r²SCAN+rVV10 with HSE06 band edges gives Li on Hg's site in CuHg2AlSe4 (I-4) (site 2c at 0 0.5 0.25, in the growth that favours it most) a formation energy with Fermi level in mid gap of 0.27 eV.